Q: What does GGA-PBEsol give for AsTe (space group Fm-3m) (remark: doubtful)?
A: The near-Fermi-level density of states (DOS, window half-width ≈ 0.2 eV) is 0.535 states/eV per atom and the ⟨v_F⟩ is 14.83 10⁵ m/s.

Q: What does MEAM (force field) give for Fe3CoNi (space group R3m) (remark: without LO-TO splitting)?
A: The highest Γ-point phonon frequency is 290 1/cm.

Task: estimate the LDA result for an ultrathin sheet of NbReS4 (in-plane ε_xx = ε_yy = +2.4%).
Answer: electron affinity χ 5.09 eV

Task: estimate the PBE+rVV10L result for IrVO3 (space group R3c) (remark: not the ground state; doubtful: the gap is so narrow that the bands may be inverted).
Answer: hole effective mass (harmonic mean over directions) 3.740 m_0